Calculated properties

According to PBEsol+D3(BJ), In3GaSe2S2 in P3m1 (-3% biaxial strain in the (0001) plane, other dimensions held) has an average electron effective mass of 0.12 m_0.
According to DFT-LDA, orthorhombic Br3 Cl3 Cs2 Pb2 in No. 47 has an average electron effective mass of 0.19 m_0.
According to DFT (PBE), monoclinic Ge1 N8 Si5 in No. 6 (under uniaxial strain of +3% in the [010] direction) has an average electron effective mass of 0.49 m_0.
At the LAK level, cubic CsGeBr3 shows an average electron effective mass of 0.15 m_0.